Computed values

Crystal	Symmetry	Functional	Volume [Å³ per atom]
trigonal Cu<sub>2</sub>PRbSe<sub>4</sub>	P3<sub>1</sub>21	DFT-r2SCAN	24.1